1. dissociative electron attachment to gas-phase InH2(NH2) producing InH2⁻ and NH2: B2GP-PLYP-D3(BJ)//ωB97X-D3(BJ) (remark: not checked against measurements) thermochemical threshold energy at 0 K 1.95 eV
2. gas-phase DEA reaction NbCl5(CO) + e⁻ → NbCl4(CO) + Cl⁻: B2GP-PLYP-D3(BJ)//ωB97X-D3(BJ) (remark: not checked against measurements) thermochemical threshold energy at 0 K -0.53 eV
3. CHClBr⁺ formation from gas-phase CHClBrI (e⁻ + CHClBrI → CHClBr⁺ + I + 2e⁻): CCSD(T)//ωB97X-D3(BJ) thermochemical threshold energy at 0 K 10.05 eV
4. gas-phase dissociative ionization e⁻ + SnCl4(NCMe) → SnCl4⁺ + MeCN + 2 e⁻, NCMe: acetonitrile: PBE0-D3(BJ)//ωB97X-D3(BJ) (remark: not checked against measurements) thermochemical threshold energy at 0 K 11.36 eV
5. the gas-phase dissociative ionization e⁻ + GeMe2Br2 → GeMeBr2 + CH3⁺ + 2 e⁻: ωB97M-V//ωB97X-D3(BJ) (remark: not checked against measurements) thermochemical threshold energy at 0 K 13.03 eV
6. ClO2⁺ formation from gas-phase ClO3 (e⁻ + ClO3 → ClO2⁺ + O + 2e⁻): CCSD(T)//ωB97X-D3(BJ) (remark: not checked against measurements) thermochemical threshold energy at 0 K 11.84 eV
7. H⁺ fragment ion production via e⁻ + Si(O)HBr → SiOBr + H⁺ + 2e⁻ in the gas phase: B2GP-PLYP-D3(BJ)//ωB97X-D3(BJ) (remark: not checked against measurements) thermochemical threshold energy at 0 K 16.97 eV
8. the gas-phase ion-pair formation e⁻ + HfCl4(PMe3) → HfCl3(PMe3)⁺ + Cl⁻ + e⁻: PBE0-D3(BJ)//ωB97X-D3(BJ) (remark: not checked against measurements) thermochemical threshold energy at 0 K 6.98 eV